Computed values

[r2SCAN] Mn4GeAs3 (Pmm2): avg. Bader vol. (Mn) = 11.8 Å³, avg. Bader vol. (Ge) = 21.3 Å³, avg. Bader vol. (As) = 22.7 Å³
[r2SCAN] zinc monoxide (Pbca): avg. Bader vol. (Zn) = 11.0 Å³, avg. Bader vol. (O) = 13.8 Å³
[r2SCAN] In3Zr5Sc (P63/mcm): avg. Bader vol. (Sc) = 14.2 Å³, avg. Bader vol. (Zr) = 19.7 Å³, avg. Bader vol. (In) = 29.9 Å³
[r2SCAN] PtCo3La8 (P1): avg. Bader vol. (La) = 30.2 Å³, avg. Bader vol. (Co) = 23.1 Å³, avg. Bader vol. (Pt) = 31.5 Å³
[r2SCAN] CuPt9Hf2 (P4/mmm): avg. Bader vol. (Hf) = 11.2 Å³, avg. Bader vol. (Pt) = 17.1 Å³, avg. Bader vol. (Cu) = 10.4 Å³
[r²SCAN+rVV10] BaSrSn2Bi (Imm2): avg. Bader vol. (Ba) = 30.8 Å³, avg. Bader vol. (Sr) = 22.2 Å³, avg. Bader vol. (Sn) = 40.0 Å³, avg. Bader vol. (Bi) = 49.8 Å³
[r2SCAN] Li2CuCl3 (Imm2): avg. Bader vol. (Li) = 3.6 Å³, avg. Bader vol. (Cu) = 15.2 Å³, avg. Bader vol. (Cl) = 32.4 Å³
[r2SCAN] MgPd3Au2 (P-62m): avg. Bader vol. (Mg) = 5.5 Å³, avg. Bader vol. (Pd) = 17.1 Å³, avg. Bader vol. (Au) = 19.6 Å³
[r2SCAN] Y2CuZn3Ga4 (P-4m2): avg. Bader vol. (Y) = 16.5 Å³, avg. Bader vol. (Cu) = 16.2 Å³, avg. Bader vol. (Zn) = 17.1 Å³, avg. Bader vol. (Ga) = 19.0 Å³
[r²SCAN+rVV10] KSnBi (P63mc): avg. Bader vol. (K) = 24.1 Å³, avg. Bader vol. (Sn) = 42.1 Å³, avg. Bader vol. (Bi) = 47.0 Å³
[r²SCAN+U+rVV10] MnH2Cl2 (C2/m): avg. Bader vol. (Mn) = 11.2 Å³, avg. Bader vol. (H) = 10.1 Å³, avg. Bader vol. (Cl) = 29.7 Å³
[r²SCAN+rVV10] C11H8FeN4O7 (P-1): avg. Bader vol. (Fe) = 9.0 Å³, avg. Bader vol. (C) = 8.8 Å³, avg. Bader vol. (O) = 17.6 Å³, avg. Bader vol. (N) = 20.2 Å³, avg. Bader vol. (H) = 1.8 Å³
[r2SCAN] Rb2IF5 (P-1): avg. Bader vol. (Rb) = 26.5 Å³, avg. Bader vol. (I) = 25.3 Å³, avg. Bader vol. (F) = 18.1 Å³
[r²SCAN+rVV10] RbAgMnSe2 (Cmme): avg. Bader vol. (Rb) = 28.3 Å³, avg. Bader vol. (Ag) = 23.3 Å³, avg. Bader vol. (Mn) = 13.9 Å³, avg. Bader vol. (Se) = 33.8 Å³
[r2SCAN] Cd2Er (P6/mmm): avg. Bader vol. (Er) = 18.6 Å³, avg. Bader vol. (Cd) = 26.0 Å³
[r2SCAN] LaRhPtAl2 (P4/nmm): avg. Bader vol. (La) = 21.0 Å³, avg. Bader vol. (Rh) = 24.8 Å³, avg. Bader vol. (Pt) = 34.5 Å³, avg. Bader vol. (Al) = 7.6 Å³
[r2SCAN] Ga2Au2Sr (I4/mmm): avg. Bader vol. (Sr) = 19.0 Å³, avg. Bader vol. (Au) = 26.0 Å³, avg. Bader vol. (Ga) = 18.3 Å³
[r2SCAN] SnIn3RhBa (Pmma): avg. Bader vol. (Ba) = 28.5 Å³, avg. Bader vol. (Rh) = 22.1 Å³, avg. Bader vol. (In) = 26.1 Å³, avg. Bader vol. (Sn) = 27.3 Å³
[r2SCAN] YRuCuGe2 (I-4m2): avg. Bader vol. (Y) = 15.6 Å³, avg. Bader vol. (Ru) = 19.4 Å³, avg. Bader vol. (Cu) = 13.6 Å³, avg. Bader vol. (Ge) = 18.5 Å³
[r²SCAN+rVV10] C15H15N3OS (P-1): avg. Bader vol. (C) = 10.3 Å³, avg. Bader vol. (H) = 5.5 Å³, avg. Bader vol. (O) = 17.0 Å³, avg. Bader vol. (N) = 12.7 Å³, avg. Bader vol. (S) = 29.8 Å³
[r²SCAN+rVV10] lanthanum platinum bismuthide (P63mc): avg. Bader vol. (La) = 22.3 Å³, avg. Bader vol. (Pt) = 27.6 Å³, avg. Bader vol. (Bi) = 28.3 Å³
[r2SCAN] Ga12Au7Ba2 (P-3): avg. Bader vol. (Ba) = 25.2 Å³, avg. Bader vol. (Au) = 25.3 Å³, avg. Bader vol. (Ga) = 16.4 Å³
[r²SCAN+U] Cu2AgSiF8 (P-1): avg. Bader vol. (Ag) = 19.9 Å³, avg. Bader vol. (Cu) = 11.9 Å³, avg. Bader vol. (Si) = 2.3 Å³, avg. Bader vol. (F) = 12.8 Å³
[r2SCAN] Pd5B (Cm): avg. Bader vol. (Pd) = 15.2 Å³, avg. Bader vol. (B) = 6.3 Å³
[r2SCAN] Y2Pt3AgAl4 (P-4m2): avg. Bader vol. (Y) = 15.9 Å³, avg. Bader vol. (Pt) = 33.7 Å³, avg. Bader vol. (Ag) = 22.9 Å³, avg. Bader vol. (Al) = 7.6 Å³
[r²SCAN+rVV10] Rb2IrCl4F2 (C2/m): avg. Bader vol. (Rb) = 26.1 Å³, avg. Bader vol. (Ir) = 13.3 Å³, avg. Bader vol. (Cl) = 29.1 Å³, avg. Bader vol. (F) = 16.8 Å³
[r²SCAN+rVV10] YbBr2 (Pbcn): avg. Bader vol. (Yb) = 17.1 Å³, avg. Bader vol. (Br) = 38.8 Å³
[r²SCAN+rVV10] AgTlLiCl5 (C2/c): avg. Bader vol. (Li) = 3.7 Å³, avg. Bader vol. (Tl) = 17.6 Å³, avg. Bader vol. (Ag) = 22.0 Å³, avg. Bader vol. (Cl) = 30.2 Å³
[r2SCAN] NbRh2 (Pnma): avg. Bader vol. (Nb) = 12.5 Å³, avg. Bader vol. (Rh) = 16.3 Å³
[r2SCAN] Y5Si3 (I4/mcm): avg. Bader vol. (Y) = 18.8 Å³, avg. Bader vol. (Si) = 33.1 Å³
[r2SCAN] Fe2CaAsN (Cmcm): avg. Bader vol. (Ca) = 12.2 Å³, avg. Bader vol. (Fe) = 12.1 Å³, avg. Bader vol. (As) = 21.1 Å³, avg. Bader vol. (N) = 14.5 Å³
[r2SCAN] AlPt5P (P4/mmm): avg. Bader vol. (Pt) = 17.7 Å³, avg. Bader vol. (Al) = 5.2 Å³, avg. Bader vol. (P) = 10.9 Å³